DFT results

Task: estimate the MACE-MPA-0 (machine-learned potential) result for RuPtAl2 (P4/mmm).
Answer: bulk modulus B0 220 GPa

Q: What does PET-OMat-S (machine-learned potential) give for Hf2AlC MAX phase?
A: The bulk modulus B0 is 138 GPa.

Task: estimate the PET-OMat-S (machine-learned potential) result for GaAl2As2P (Cm).
Answer: bulk modulus B0 69 GPa

Q: What does PET-MAD-S 1.6 (machine-learned potential) give for Al5P4Sb (R3m)?
A: The bulk modulus B0 is 73 GPa.

Task: estimate the SevenNet-0 (machine-learned potential) result for Ag2ZnI4 (I-4).
Answer: bulk modulus B0 12 GPa

Q: What does MACE-MPA-0 (machine-learned potential) give for YGaCO (R-3m)?
A: The bulk modulus B0 is 133 GPa.

Task: estimate the GGA-PBEsol result for MgPtSi (F-43m).
Answer: bulk modulus B0 122 GPa

Q: What does GGA-PBEsol give for Li3PSe4 (P-43m)?
A: The bulk modulus B0 is 9 GPa.

Task: estimate the GGA-PBEsol result for LaAg3Zn2 (P6/mmm).
Answer: bulk modulus B0 90 GPa

Q: What does PET-MAD-S 1.6 (machine-learned potential) give for LiBaN (P4_2/mmc)?
A: The bulk modulus B0 is 50 GPa.

Task: estimate the GGA-PBEsol result for Zn2Sb2O7 (C2/m).
Answer: bulk modulus B0 75 GPa

Task: estimate the HSE result for LaRu2GeAs (I4mm).
Answer: bulk modulus B0 135 GPa